DFT results

Crystal	Symmetry	Case	Theory	Result
Co5Ni2Pt5	P-1	(001) surface, slab: large	r2SCAN	r²SCAN ΔE_ads(O) 0.69 eV
triclinic BaFe(SO4)2	P-1	-	r2SCAN+U	mean atomic volume 13.7 Å³/atom
KBa11Mn23BP24	Cm	-	r2SCANh	calculated E_gap 1.01 eV
monoclinic lanthanum sesquioxide (La2O3)	C2/m	(2 0 -1) face	r2SCAN	E_ad (intact H2, r2SCAN) -0.09 eV